DFT results

r²SCAN predicts that interstitial oxygen close to the interface of m-HfO$_{2}$(001) with amorphous SiO$_{2}$ (0.3 Å into the monoclinic HfO2 from interface 2, bonded to 2 O at charge +2, bonded to 2 Hf + 1 Si at charge -2) (remark: one site in one model; a metastable level in HSE06; the same calculation in HSE06 missed its lab check) has an E(0/-1) − E$_{v}$, m-HfO$_{2}$ of 1.82 eV and an E(-1/-2) − E$_{v}$, m-HfO$_{2}$ of 1.55 eV.